1. Bi3SbTe6 in No. 6, ultrathin sheet, 1 layer: r²SCAN+D3(BJ) electron band mass 0.11 m_e
2. Cd5HgSe2Te4 in No. 156, Cl_Se defect (site 2 of 2), 1 in 6: DFT-PBE (remark: doubtful: the moment doesn't fit the electron count, so bands are partly filled on this k-mesh) net spin magnetisation per cell 0.546 Bohr magnetons, maximum spin magnetic moment on a single atom 0.033 Bohr magnetons
3. HfSi8Ti2Zr in No. 5: DFT-r2SCAN lattice parameter a 3.597 Å, unit-cell parameter b 14.19 Å, unit cell dimension c 7.214 Å
4. ordered Mg0.6Zn0.4O (110) surface in No. 139, 4.2 Å film: rigid-ion Morse (force field) surface energy 1.05 J m⁻²